First-principles data

OFR2 run on AuCu₄ (I4/mmm, no. 139), (110)-oriented surface, slab thickness = 3.8 Å (remark: doubtful: it includes the strain energy of another functional's geometry) finished: specific surface energy = 1.50 J/m²; vs experiment: Cu0.8Au0.2 (alloy): mean surface energy 1.16 J/m² (1123 K)
r²SCAN+rVV10 run on Co₄NiCu₂ (R3m, no. 160), (11-20)-oriented surface, slab thickness = 6.1 Å finished: N(E) within ~0.2 eV of E_F = 0.673 states/eV per atom, degree of spin polarisation around E_F = -58.12 %, largest on-site spin moment = 2.124 Bohr magnetons
DFT-PBEsol run on IrB₃ (P-6m2, no. 187) finished: mean atomic volume = 8.4 A^3/atom
hybrid DFT (HSE06) run on Ag₂GaAl₄ (R-3m, no. 166) finished: theoretical energy band gap = 0.00 eV
PET-OMat-S (machine-learned potential) run on CaRh₆Ge₃Sb (P-6m2, no. 187), neutral V_Rh center (11-fold site), supercell size: 33 atoms, reference: pure elements finished: formation energy = 1.47 eV
BLYP run on ordered MnAl₁.₅Ga₁.₅ (C222, no. 21) (remark: doubtful: it includes the strain energy of another functional's geometry) finished: heat of formation = -0.02 eV per atom
AM05 run on Hf₃Se (I-4, no. 82), (110)-oriented surface, slab thickness = 15.3 Å finished: work function = 2.90 eV
DFT-PBEsol run on NbPtAg₄ (P2/m, no. 10) finished: bulk modulus = 160 GPa
DFT-PBEsol run on Fe₆PtNi₂ (C2/m, no. 12) finished: heat of formation = -0.01 eV per atom
rev-vdW-DF2 run on B2 cobalt monoaluminide, In_Al center, 1 out of 16 finished: N(E) within ~0.4 eV of E_F = 0.523 states/eV per atom
DFT-PBEsol run on MgAgCl₃ (R-3, no. 148) finished: elastic constant C33 = 49.70 GPa, elastic constant C44 = 3.09 GPa, ν_VRH = 0.422, speed of sound (longitudinal, polycrystalline) = 3.825 km s⁻¹, v_t (polycrystal) = 1.406 km s⁻¹, Θ_D (elastic) = 170.7 K
HSE12s run on Sc₅MoN₆ (C2/m, no. 12), (010)-oriented surface, slab thickness = 9.3 Å finished: work function = 2.36 eV